{"compound": "CdPt5As", "space_group": "#123", "method": "HSE12", "calculated band gap [eV]": 0.0}
{"compound": "BaCa8As2P4", "space_group": "#1", "method": "GGA-PBEsol", "calculated band gap [eV]": 1.3}
{"compound": "BS", "space_group": "#42", "method": "LDA", "calculated band gap [eV]": 1.9, "lab value": "BS (rhombohedral (r-BS), R-3m): optical gap 3.1 eV (powder, absorption onset at 400 nm, p-type, UV-vis absorption)"}
{"compound": "TeSeO6", "space_group": "R-3", "system": "+1.2% uniaxial strain along [0001]", "method": "HSE", "calculated band gap [eV]": 2.5}